Benchmark for NdO(OH) (P21/m)

Density: calculated: r2SCAN meta-GGA 5.84 g/cm³ | experiment: 5840 kg/m³, or 5.84 g/cm³ (monoclinic)